formula & case & functional & remark & isotropic ²⁷Al hyperfine coupling a [MHz] & axial ²⁷Al hyperfine coupling b (A∥ = a + 2b) [MHz] \\
\hline
sapphire (Al$_{2}$O$_{3}$) & Zn–vacancy complex ($\mathrm{Zn_{Al}}$–$\mathrm{v_{O}}$), charge +2, spin 1/2, about C1 symmetry, nucleus: Al with 6 O at 1.84 to 2.00 Å, 1.87 Å from the atom with the most spin & PBEsol on HSE06 geometries & the isotropic part lacks core polarization & -8.18 & -0.42 \\